Simulation summary

At the AM05 level, a Ge atom occupying a Bi lattice site (Ge(Bi)) (next to 8 Bi and 4 Sr) in SrCaBi₆ in #123 (1 of 24 replaced) (remark: doubtful: it includes the strain energy of another functional's geometry) shows an energy of substitution of 0.54 eV.
According to PBEsol, Ti₂CoNiSi₂ in #26 has a Debye temperature ΘD from the average sound velocity of 613.9 K.